First-principles data

compound & symmetry & method & result \\
\hline
Ca$_2$MoF$_8$ & #12 & r²SCAN+U & Ca phonon band center 234 1/cm; Mo phonon band center 244 1/cm; F phonon band center 305 1/cm \\
Al$_{10}$Ge$_2$O$_{19}$ & #36 & r²SCAN & Al phonon band center 453 1/cm; Ge phonon band center 296 1/cm; O phonon band center 520 1/cm \\
marcasite sodium superoxide & - & r²SCAN & mean vibrational frequency 298 1/cm; Debye temperature from the mean phonon frequency 571 K; largest gap in the phonon spectrum 894 1/cm; ZPE 55.4 meV atom⁻¹; c$_v$ at 298 K 1.14 J g⁻¹ K⁻¹ \\
Mn$_2$Ti$_3$O$_8$ & #12 & r²SCAN+U & Mn phonon band center 173 1/cm; Ti phonon band center 300 1/cm; O phonon band center 437 1/cm \\
CuAuAl$_2$O$_4$ & #187 & r²SCAN & Cu phonon band center 172 1/cm; Au phonon band center 117 1/cm; Al phonon band center 420 1/cm; O phonon band center 518 1/cm \\
Ti$_4$ON$_3$ & #221 & r²SCAN & Ti phonon band center 224 1/cm; O phonon band center 443 1/cm; N phonon band center 517 1/cm \\
Sc(NH$_3$)Br$_3$ & #2 & r²SCAN+rVV10 & Sc phonon band center 220 1/cm; N phonon band center 546 1/cm; H phonon band center 1679 1/cm; Br phonon band center 102 1/cm \\
Ba$_2$TmInSe$_5$ & #36 & r²SCAN+rVV10 & Ba phonon band center 87 1/cm; Tm phonon band center 99 1/cm; In phonon band center 123 1/cm; Se phonon band center 132 1/cm \\
Sc$_{11}$Ge$_{10}$ & #139 & r²SCAN & Sc phonon band center 195 1/cm; Ge phonon band center 152 1/cm \\
VMoO$_2$ & #7 & r²SCAN+U & mean vibrational frequency 333 1/cm; Debye temperature from the mean phonon frequency 639 K; largest gap in the phonon spectrum 0 1/cm; ZPE 62.0 meV atom⁻¹; c$_v$ at 298 K 0.440 J g⁻¹ K⁻¹ \\
NiAlCrO$_4$ & #76 & r²SCAN+U & Ni phonon band center 216 1/cm; Al phonon band center 421 1/cm; Cr phonon band center 334 1/cm; O phonon band center 503 1/cm \\
Ni$_7$PtSi$_8$ & #2 & r²SCAN & Ni phonon band center 206 1/cm; Pt phonon band center 129 1/cm; Si phonon band center 310 1/cm \\
KLi3Fe(C2O4)3 & C2/c & r²SCAN+U & K phonon band center 73 1/cm; Li phonon band center 368 1/cm; Fe phonon band center 204 1/cm; C phonon band center 968 1/cm; O phonon band center 498 1/cm \\
ZnBe$_2$Te$_3$ & #9 & r²SCAN & Zn phonon band center 145 1/cm; Be phonon band center 422 1/cm; Te phonon band center 119 1/cm \\
Mn$_3$Fe$_2$Si$_3$ & #193 & r²SCAN & Mn phonon band center 194 1/cm; Fe phonon band center 241 1/cm; Si phonon band center 327 1/cm \\
neodymium metaphosphate & #20 & r²SCAN & Nd phonon band center 140 1/cm; P phonon band center 646 1/cm; O phonon band center 522 1/cm \\
C8H24As6BiN2RbS12 & R-3 & r²SCAN+rVV10 & Rb phonon band center 59 1/cm; Bi phonon band center 77 1/cm; C phonon band center 757 1/cm; As phonon band center 164 1/cm; N phonon band center 867 1/cm; H phonon band center 1670 1/cm \\
LaHfNbO$_6$ & #163 & r²SCAN & La phonon band center 111 1/cm; Hf phonon band center 152 1/cm; Nb phonon band center 248 1/cm; O phonon band center 423 1/cm \\
paraelectric antimony sulfoiodide & - & r²SCAN+rVV10 & Sb phonon band center 100 1/cm; S phonon band center 233 1/cm; I phonon band center 74 1/cm \\
Ca2Mo3O8 & P-1 & r²SCAN+U & Ca phonon band center 216 1/cm; Mo phonon band center 230 1/cm; O phonon band center 434 1/cm \\
GeIrSe & P21 & r²SCAN & Ge phonon band center 202 1/cm; Ir phonon band center 152 1/cm; Se phonon band center 205 1/cm \\
Cr$_3$Pt & #223 & r²SCAN & Cr phonon band center 211 1/cm; Pt phonon band center 115 1/cm \\
lithium iron(III) pyrophosphate & #4 & r²SCAN+U & Li phonon band center 366 1/cm; Fe phonon band center 251 1/cm; P phonon band center 643 1/cm; O phonon band center 524 1/cm \\
Ti$_3$TaC$_4$ & #65 & r²SCAN & Ti phonon band center 292 1/cm; Ta phonon band center 162 1/cm; C phonon band center 598 1/cm \\
Ba$_2$MoO$_3$F$_4$ & #9 & r²SCAN & Ba phonon band center 97 1/cm; Mo phonon band center 289 1/cm; O phonon band center 453 1/cm; F phonon band center 235 1/cm \\
Pb$_3$TiO$_5$ & #4 & r²SCAN & Pb phonon band center 83 1/cm; Ti phonon band center 371 1/cm; O phonon band center 361 1/cm \\
Sr$_2$CeIrO$_6$ & #14 & r²SCAN & mean vibrational frequency 282 1/cm; Debye temperature from the mean phonon frequency 541 K; largest gap in the phonon spectrum 93 1/cm; ZPE 52.4 meV atom⁻¹; c$_v$ at 298 K 0.345 J g⁻¹ K⁻¹ \\
barium iron niobate & #225 & r²SCAN+U & Ba phonon band center 114 1/cm; Fe phonon band center 222 1/cm; Nb phonon band center 250 1/cm; O phonon band center 381 1/cm \\
Sr$_3$NiPtO$_6$ & #167 & r²SCAN+U & Sr phonon band center 148 1/cm; Ni phonon band center 165 1/cm; Pt phonon band center 202 1/cm; O phonon band center 396 1/cm \\
CsCdAsO$_4$ & #11 & r²SCAN & Cs phonon band center 62 1/cm; Cd phonon band center 118 1/cm; As phonon band center 316 1/cm; O phonon band center 420 1/cm \\
Y$_3$InO$_6$ & #148 & r²SCAN & Y phonon band center 199 1/cm; In phonon band center 179 1/cm; O phonon band center 403 1/cm \\
CuC$_{10}$N$_3$H$_9$Cl$_2$ & #5 & r²SCAN+rVV10 & Cu phonon band center 180 1/cm; C phonon band center 865 1/cm; N phonon band center 754 1/cm; H phonon band center 1675 1/cm; Cl phonon band center 147 1/cm \\